According to r2SCAN+rVV10, a supported Ag_5 cluster on bare ZrN(100) (energetically preferred 3D or upright adsorption geometry) (remark: the program warned about an electronic state) has a shortest Ag-Ag distance within the cluster of 2.68 Å, a shortest distance to a surface N atom of 2.40 Å, a net Bader charge on the cluster of -1.05 e, a net Hirshfeld spin moment on the cluster of 0.0 μB and an adhesion energy against the free cluster frozen in this shape (positive if bound) of 5.56 eV.
According to r2SCAN+rVV10, 2-atom Ag cluster on the Ru(0001) surface (energetically preferred flat adsorption geometry) (remark: the program warned about an electronic state) has a shortest Ag-Ag distance within the cluster of 2.82 Å, a shortest distance to a surface Ru atom of 2.74 Å, a net Bader charge on the cluster of 0.03 e, a net Hirshfeld spin moment on the cluster of 0.0 μB and an adhesion energy against the free cluster frozen in this shape (positive if bound) of 4.57 eV.
According to r2SCAN+rVV10, cluster of 3 Ag atoms on Ag(111) (energetically preferred 3D or upright adsorption geometry) has a shortest Ag-Ag distance within the cluster of 2.66 Å, a shortest distance to a surface Ag atom of 2.75 Å, a net Bader charge on the cluster of 0.03 e, a net Hirshfeld spin moment on the cluster of 0.0 μB and an adhesion energy against the free cluster frozen in this shape (positive if bound) of 3.99 eV.
According to r2SCAN+rVV10, 4-atom Ag cluster on clean Si(100), p(2×2) asymmetric-dimer reconstruction (energetically preferred 3D or upright adsorption geometry) (remark: may include a change of the surface itself) has a shortest Ag-Ag distance within the cluster of 2.67 Å, a shortest distance to a surface Si atom of 2.42 Å, a net Bader charge on the cluster of -0.05 e, a net Hirshfeld spin moment on the cluster of 0.0 μB and an adhesion energy against the free cluster frozen in this shape (positive if bound) of 6.51 eV.
According to r2SCAN+rVV10, Ag_3 on NH-terminated TiN(111), NH filling every site of the next N layer (energetically preferred flat adsorption geometry) (remark: an idealized termination) has a shortest Ag-Ag distance within the cluster of 2.61 Å, a shortest distance to a surface H atom of 2.36 Å, a net Bader charge on the cluster of -0.40 e, a net Hirshfeld spin moment on the cluster of 0.0 μB and an adhesion energy against the free cluster frozen in this shape (positive if bound) of 1.61 eV.
At the r2SCAN+rVV10 level, a 4-atom Ag cluster on hydroxylated α-Al2O3(0001), with 15.3 bridging OH per nm² (energetically preferred flat adsorption geometry) (remark: the flat form isn't level) shows a shortest Ag-Ag distance within the cluster of 2.66 Å, a shortest distance to a surface H atom of 2.35 Å, a net Bader charge on the cluster of 0.07 e, a net Hirshfeld spin moment on the cluster of 0.0 μB and an adhesion energy against the free cluster frozen in this shape (positive if bound) of 1.76 eV.
At the r2SCAN+rVV10 level, a supported Ag_5 cluster on bare MgO(100) (energetically preferred 3D or upright adsorption geometry) shows a shortest Ag-Ag distance within the cluster of 2.67 Å, a shortest distance to a surface O atom of 2.39 Å, a net Bader charge on the cluster of -0.27 e, a net Hirshfeld spin moment on the cluster of 0.9 μB and an adhesion energy against the free cluster frozen in this shape (positive if bound) of 1.97 eV.
According to r2SCAN+rVV10, a 3-atom Ag cluster on bare monoclinic HfO2(-111) (lowest heaped or upright form) has a shortest Ag-Ag distance within the cluster of 2.61 Å, a shortest distance to a surface O atom of 2.17 Å, a net Bader charge on the cluster of 0.09 e, a net Hirshfeld spin moment on the cluster of 0.7 μB and an adhesion energy against the free cluster frozen in this shape (positive if bound) of 2.21 eV.